HSE06 hybrid DFT predicts that As on Si's site next to Mg on Si's site in 4H-SiC (P63mc) (4H polytype, charge +1, spin 1, on the hexagonal site of Si and the quasi-cubic site of Si, about Cs symmetry, nucleus: Si with 4 C at 1.86 to 1.90 Å, 1.86 Å from the atom with the most spin) (remark: the isotropic part lacks core polarization) has a principal ²⁹Si hyperfine value (smallest in size) of 14.7 MHz, a principal ²⁹Si hyperfine value (middle in size) of 14.9 MHz and a principal ²⁹Si hyperfine value (largest in size) of 15.2 MHz.